bcc niobium metal / r²SCAN / heat of formation: 0.00 eV/atom
NdBiAl₂O₆ (R3) / r2SCAN+rVV10 / heat of formation: -3.00 eV/atom
Pr4SiSe3 (I4/mmm) / r2SCAN+rVV10 / heat of formation: -1.89 eV/atom
Dy₂Sc (P6₃/mmc) / optB86b-vdW / heat of formation: 0.02 eV/atom